First-principles data

Compound; Space group; Method; Calculated band gap E_g [eV]
AuBiCl4; Cmmm; HSE06@PBE; 1.87